Simulation summary

[DFT (r2SCAN)] amorphous In-Ga mixed oxide with a molar In-to-Ga ratio of 1:2, Ga atom (bonded to 4 O at 1.86 to 1.92 Å), sample 3, generated by quenching, no defect introduced (remark: such values missed their lab check; a learned potential made the glass): ⁷¹Ga quadrupolar coupling constant C_Q = -11.0 MHz, electric field gradient asymmetry parameter = 0.89
[DFT (r2SCAN)] amorphous In-Ga mixed oxide with a molar In-to-Ga ratio of 1:5, Ga atom (bonded to 5 O; to 6 O without the defect; 2.77 Å from the defect) at an O vacancy holding two H (charge +2; as one H on metal and a hydroxyl; the missing O was bonded to 3 Ga; nearest metals Ga at 1.9 Å, Ga at 1.9 Å, Ga at 3.1 Å, Ga at 3.8 Å and Ga at 3.9 Å) (remark: such values missed their lab check; a learned potential made the glass): ⁷¹Ga quadrupolar coupling constant C_Q = -15.5 MHz, electric field gradient asymmetry parameter = 0.12
[LAK on r2SCAN geometries] amorphous Ga-Zn mixed oxide with a molar Ga-to-Zn ratio of 5:1, Ga atom (bonded to 4 O; 1.99 Å from the defect) at an O vacancy (charge 0; the missing O was bonded to 3 Ga; nearest metals Ga at 1.5 Å, Ga at 1.5 Å, Ga at 2.0 Å, Ga at 3.2 Å and Zn at 3.3 Å) (remark: such values missed their lab check; a learned potential made the glass): ⁷¹Ga quadrupolar coupling constant C_Q = 26.1 MHz
[DFT (r2SCAN)] Ga2O3 with an amorphous structure, Ga atom (bonded to 5 O; 3.06 Å from the defect) at an O vacancy holding one H (charge -1; as H on metal; the missing O was bonded to 3 Ga; nearest metals Ga at 1.7 Å, Ga at 1.7 Å, Ga at 2.0 Å, Ga at 3.3 Å and Ga at 3.3 Å) (remark: such values missed their lab check; a learned potential made the glass; metals trap two of the electrons): ⁷¹Ga quadrupolar coupling constant C_Q = -15.1 MHz, electric field gradient asymmetry parameter = 0.69
[LAK on r2SCAN geometries] amorphous In-Ga-Zn oxide (In:Ga:Zn = 4:1:1), Ga atom (bonded to 4 O; 3.96 Å from the defect) at an O vacancy (charge 0; the missing O was bonded to 3 In; nearest metals In at 1.5 Å, In at 2.3 Å, In at 2.8 Å, In at 3.8 Å and In at 3.9 Å) (remark: such values missed their lab check; a learned potential made the glass; includes a lasting rearrangement of the glass): ⁷¹Ga quadrupolar coupling constant C_Q = -16.4 MHz
[LAK on r2SCAN geometries] amorphous Ga-Zn oxide (Ga:Zn = 2:1), Ga atom (bonded to 4 O; to 5 O without the defect; 2.44 Å from the defect) at interstitial H (charge +1; as a hydroxyl; nearest metals Ga at 2.4 Å, Ga at 2.6 Å, Zn at 2.6 Å, Ga at 2.6 Å and Zn at 3.2 Å) (remark: such values missed their lab check; a learned potential made the glass): ⁷¹Ga quadrupolar coupling constant C_Q = -8.7 MHz
[DFT (r2SCAN)] a-In–Ga–Zn–O with cation ratio In:Ga:Zn = 1:2:1, Ga atom (bonded to 5 O at 1.87 to 2.01 Å), sample 7, generated by quenching, no defect introduced (remark: such values missed their lab check; a learned potential made the glass): ⁷¹Ga quadrupolar coupling constant C_Q = -23.6 MHz, electric field gradient asymmetry parameter = 0.47
[DFT (r2SCAN)] amorphous Ga-Zn mixed oxide with a molar Ga-to-Zn ratio of 1:1, Ga atom (bonded to 4 O; 3.00 Å from the defect) (the higher in coupling of 2 such) at interstitial H (charge -1; as a hydroxyl; nearest metals Zn at 2.2 Å, Zn at 2.4 Å, Ga at 2.5 Å, Ga at 3.0 Å and Ga at 3.0 Å) (remark: such values missed their lab check; a learned potential made the glass; metals trap two of the electrons; includes a lasting rearrangement of the glass): ⁷¹Ga quadrupolar coupling constant C_Q = 16.9 MHz, electric field gradient asymmetry parameter = 0.84
[LAK on r2SCAN geometries] a-In–Ga–Zn–O with cation ratio In:Ga:Zn = 1:4:1, Ga atom (bonded to 4 O; 3.52 Å from the defect) at an O vacancy holding one H (charge -1; as H on metal; the missing O was bonded to 3 Ga; nearest metals Ga at 1.7 Å, Ga at 1.7 Å, Ga at 1.7 Å, Ga at 3.5 Å and Ga at 3.7 Å) (remark: such values missed their lab check; a learned potential made the glass; metals trap two of the electrons, and in HSE06 such forms are almost never as stable as charge +1): ⁷¹Ga quadrupolar coupling constant C_Q = 20.7 MHz
[LAK on r2SCAN geometries] amorphous In-Ga mixed oxide with a molar In-to-Ga ratio of 2:1, Ga atom (bonded to 4 O; to 5 O without the defect; 2.42 Å from the defect) at an O vacancy (charge +2; the missing O was bonded to 3 In and 1 Ga; nearest metals In at 2.3 Å, Ga at 2.4 Å, In at 2.5 Å, In at 3.2 Å and Ga at 3.5 Å) (remark: such values missed their lab check; a learned potential made the glass): ⁷¹Ga quadrupolar coupling constant C_Q = 20.1 MHz
[LAK on r2SCAN geometries] a-In–Ga–Zn–O with cation ratio In:Ga:Zn = 2:3:1, Ga atom (bonded to 4 O; 3.72 Å from the defect) at interstitial H (charge -1; as a hydroxyl; nearest metals Ga at 2.3 Å, Ga at 2.3 Å, Ga at 2.7 Å, In at 2.8 Å and In at 2.9 Å) (remark: such values missed their lab check; a learned potential made the glass; metals trap two of the electrons, and in HSE06 such forms are almost never as stable as charge +1): ⁷¹Ga quadrupolar coupling constant C_Q = 19.2 MHz
[DFT (r2SCAN)] amorphous In-Ga-Zn oxide (In:Ga:Zn = 1:3:2), Ga atom (bonded to 4 O; 3.25 Å from the defect) at an O vacancy (charge 0; the missing O was bonded to 2 Ga and 1 Zn; nearest metals Ga at 1.7 Å, Ga at 1.7 Å, Zn at 2.8 Å, Ga at 3.2 Å and Ga at 3.3 Å) (remark: such values missed their lab check; a learned potential made the glass; the sign means little, as η is near 1): ⁷¹Ga quadrupolar coupling constant C_Q = -7.7 MHz, electric field gradient asymmetry parameter = 0.93
[HSE06 on r2SCAN geometries] amorphous Ga-Zn mixed oxide with a molar Ga-to-Zn ratio of 1:5, Ga atom (bonded to 4 O; to 5 O without the defect; 2.47 Å from the defect) at an O vacancy with one H 2.6 Å away (charge -1; as H on metal; the missing O was bonded to 1 Ga and 2 Zn; the metals nearest to the vacant site are Zn at 1.4 Å, Zn at 1.5 Å, Zn at 1.8 Å, Ga at 2.5 Å and Zn at 2.9 Å) (remark: such values missed their lab check; a learned potential made the glass; it may ionize in a larger cell; metals trap two of the electrons, and in HSE06 such forms are almost never as stable as charge +1): ⁷¹Ga quadrupolar coupling constant C_Q = 17.1 MHz
[LAK on r2SCAN geometries] amorphous In-Ga-Zn oxide (In:Ga:Zn = 3:2:1), Ga atom (neighbours O at 1.80, 1.82, 1.88 and 1.95 Å; nearest metal In at 2.98 Å; 2.46 Å from the defect) at interstitial H (charge +1; as a hydroxyl; nearest metals Ga at 2.5 Å, In at 2.6 Å, In at 2.7 Å, In at 2.8 Å and In at 2.8 Å) (remark: such values missed their lab check; a learned potential made the glass; the sign means little, as η is near 1): ⁷¹Ga quadrupolar coupling constant C_Q = 23.9 MHz, electric field gradient asymmetry parameter = 0.93
[LAK on r2SCAN geometries] amorphous In-Ga mixed oxide with a molar In-to-Ga ratio of 1:1, Ga atom (bonded to 4 O; 3.98 Å from the defect) (the higher in coupling of 2 such) at an O vacancy (charge 0; the missing O was bonded to 1 In and 2 Ga; nearest metals Ga at 1.5 Å, Ga at 1.7 Å, In at 2.3 Å, In at 3.5 Å and In at 3.6 Å) (remark: such values missed their lab check; a learned potential made the glass): ⁷¹Ga quadrupolar coupling constant C_Q = 21.3 MHz